gas-phase ligand-exchange reaction TaHF₄ + BH₃ → TaH₂F₃ + BH₂F | ωB97X-D3(BJ) | Ta-F distance (reacting bond in the first reactant): 1.85 Å | Ta-F Mayer bond order (reacting bond in the first reactant): 1.06 | Hirshfeld charge on the Ta in the first reactant: 0.94 e | B-H distance (reacting bond in the second reactant): 1.20 Å | B-H Mayer bond order (reacting bond in the second reactant): 0.98 | Hirshfeld charge on the B in the second reactant: 0.18 e